* cubic ScZn$_5$ in F-43m: HISS lowest zone-center optical phonon frequency (negative if imaginary) 80.51 cm^-1
* tetragonal AlGeTa in P4/nmm: PET-OMAD-S (machine-learned potential) lowest zone-center optical phonon frequency (negative if imaginary) 113.9 cm^-1
* alpha-Al$_4$C$_4$Si, under uniaxial strain of +3% in the [1-100] direction: PET-OMat-S+D3(BJ) (machine-learned potential) lowest zone-center optical phonon frequency (negative if imaginary) 80.47 cm^-1
* hexagonal GeNi$_3$ in P6$_3$/mmc, under uniaxial strain of +2.4% in the [1-100] direction: DFT (PBEsol) lowest zone-center optical phonon frequency (negative if imaginary) 34.29 cm^-1